| Compound | System | Method | Remark | Change in adsorption energy relative to the clean surface (positive = weaker binding) [eV] |
|---|---|---|---|---|
| RuCl2(CO)2 adsorbed on Ru(0001) with an I precoverage of 4.9 nm⁻² | lateral cell area: 1.02 nm² | optB88-vdW//rev-vdW-DF2 | the same calculation in rev-vdW-DF2 missed its lab check on clean surfaces; it binds differently on the clean surface | 2.07 |
| PF3 adsorbed on Mo(110) with an O precoverage of 6.8 nm⁻² | lateral cell area: 1.75 nm² | rev-vdW-DF2 | this method missed its lab check on clean surfaces; the clean surface's cell may differ in width | 0.13 |